## 4H-SiC (P63mc) with N on 1.56% of the Si sites (7.6×10²⁰ cm⁻³), periodic array of neutral dopants, site beside 4 C (quasi-cubic), at the undoped r2SCAN lattice, site symmetry m, no spin-orbit coupling
LAK on r2SCAN geometries results
remark: not checked against measurements; another form is close in energy, and other methods may prefer it; the valence band edge is ill-defined
theoretical mean energy of the minority-spin N p level in the gap (above the valence band edge): 2.33 eV
theoretical bottom of the minority-spin N p level in the gap (above the valence band edge): 2.17 eV
theoretical top of the minority-spin N p level in the gap (above the valence band edge): 2.42 eV
filling of the minority-spin N p level in the gap: 0.0 %
share on N of the minority-spin N p level in the gap: 27 %